Computed values

We ran r2SCAN+SOC on Ta_Ti in Al16Ir7Ti6 (Fm-3m) (on 1 of 6 sublattice sites) and found that its substitution energy is 0.20 eV.